O2 adsorbed on the clean La2O3(0001) surface of the hexagonal phase, non-dissociative adsorption, θ = 0.83 nm⁻² / r²SCAN+rVV10 (remark: not checked against measurements) / adsorption energy (negative if bound) -0.17 eV